Simulation summary

At the PBEsol ΔSCF on r²SCAN+rVV10 geometries level, a surface Mo atom (bonded to 10 Mo, and to C of the adsorbate; 0.1 Å above the adsorbate-free surface's top heavy atom) beside reacted COS (split into CO (on Mo) and S (on Mo)) on bare Mo(110) surface (surface coverage 0.89 nm⁻²) (remark: its lab check passed, but had no case like this; other products may be lower) shows a Mo 3d5/2 binding energy (referenced to the Fermi level, calibrated to one measured line) of 227.73 eV and a XPS chemical shift of Mo 3d5/2 from the substrate component of -0.17 eV.